First-principles data

PtPSCl (Pc, #7), (110) surface plane; r²SCAN; surface energy: 0.55 J/m2
SrSnS3 (Pnma, #62); HSE06+D3; computed band gap: 1.63 eV